HSE06 on r2SCAN+rVV10 geometries run on freestanding ZrO₂ membrane with (101) faces and 8 cation layers, derived from the polar oIII polymorph (Pca2_1), polar axis along c, under +1.5% biaxial strain, clean surfaces (remark: not checked against measurements; it may have no barrier to the lower form; only metastable; the k-mesh can miss a band edge) finished: electron affinity (EA) based on the bulk conduction band edge, on the face with positive polarisation charge = 1.05 eV, bulk-based EA of the negatively polarized surface = 2.42 eV
one-shot HSE06 on r2SCAN+rVV10 orbitals and geometries run on m-HfO₂ (1̄11) slab in vacuum (P21/c, 8 cation layers), after in-plane lattice relaxation, areas referred to the as-cut slab, bare surfaces (remark: not checked against measurements; the k-mesh can miss a band edge) finished: electron affinity measured from the bulk E_C to the mean of the two surface vacuum levels = 2.27 eV
r2SCAN+rVV10 run on freestanding Hf₀.₅Zr₀.₅O₂ membrane with (001) faces and 6 cation layers, derived from the polar oIII polymorph (Pca2_1), c as the polar axis, Hf layers alternating with Zr layers, 26 Å² surface cell with 1 H₂O added to each side and 1 H⁺ removed from the positive side and placed on the negative side (remark: not checked against measurements; sensitive to the arrangement of H; the k-mesh can miss a band edge) finished: electron affinity (EA) based on the bulk conduction band edge, on the face with positive polarisation charge = 2.27 eV, bulk-based EA of the negatively polarized surface = 1.18 eV